{"compound": "skutterudite iridium triarsenide", "method": "LAK", "isotropic shear modulus [GPa]": 92.2, "Young's modulus of a randomly oriented polycrystal [GPa]": 223, "isotropic transverse contraction ratio": 0.207, "stiffness matrix element C11 [GPa]": 258, "stiffness matrix element C12 [GPa]": 61.3, "stiffness matrix element C13 [GPa]": 61.3}